{"formula": "third intermediate in the aqueous oxidation of the In-N bond of In(OH)2(H2O)-NH2 (a cluster model of InN) by Br2", "case": "3 further explicit waters, etchant at 1 mol/L, multistep oxidation; at this point: with the bond whole and a new group other than water on the metal after the oxidant has split", "xc": "ωB97M-V/SMD//B3LYP-D4", "WBI(In–Br, new bond)": 0.67}